## Ti12PtIn3 (P4/mmm), neutral In vacancy (site 2 of 2), 32-atom cell, from the pure elements
DFT (PBEsol) results
formation energy: 3.61 eV

## rhombohedral SrLa₂ZrO₆ (R3), N(O) (next to 1 Zr), 4.17% N-doped
r²SCAN+D3(BJ)-ATM results
net spin moment of the cell: 1 μB
largest spin moment on one atom: 0.715 μB

## tetragonal TaMn₂Ga (P4/mmm), Sn(Ga), 1 out of 8
DFT (PBEsol) results
density of states within about 0.4 eV of the Fermi level: 0.730 states/eV per atom
spin polarisation near the Fermi level: -60.64 %
net spin moment of the cell: 15.35 μB
largest spin moment on one atom: 1.191 μB

## orthorhombic ordered Mg₀.₅Cd₀.₅Te (Fdd2)
PET-OMat-S+D3(BJ) (machine-learned potential) results
volume: 33.8 Å³ per atom

## hexagonal cesium tetrafluoroaluminate (CsAlF₄) (P6̄2m), Zn(Al), 1 out of 6
DFT (PBEsol) results
net spin moment of the cell: 1 μB
largest spin moment on one atom: 0.241 μB

## orthorhombic Mn₂HfWO₈ (Cmmm), (010) facet, slab thickness = 7.0 Å
DFT (PBEsol) results
remark: not the ground state
surface energy: 0.22 J/m²

## monoclinic AgTeO₃ (P2₁/m), As(Te) (6-fold site), 1 out of 8
DFT (r2SCAN) results
lattice constant a: 5.483 Å
lattice constant b: 7.331 Å
lattice constant c: 6.872 Å
mean distance from the doped site to its 6 nearest neighbours: 1.849 Å
change in volume per atom: -2.629 %

## tetragonal Sc₄ZrAg (P4/mmm), (101) facet, slab thickness = 9.3 Å
DFT (r2SCAN) results
work function: 3.25 eV

## tetragonal TiVMoCo (P4mm), (110) facet, slab thickness = 8.5 Å
DFT (r2SCAN) results
mean distance to the nearest neighbour: 2.441 Å
distance between the film's outermost nuclei: 6.462 Å
shortest distance between two atoms: 2.310 Å

## monoclinic BaGaTaO₅ (C2/c), (110) facet, slab thickness = 10.7 Å
hybrid DFT (HSE06) results
calculated band gap: 5.22 eV

## monoclinic Ga₂AlP₃ (Cc), (010) facet, slab thickness = 11.6 Å
DFT (PBEsol) results
ionization energy: 5.44 eV

## rhombohedral Ta₂NbIn₂Se₆ (R32), (101̄1) facet, slab thickness = 10.1 Å
r²SCAN-L results
calculated band gap: 0.00 eV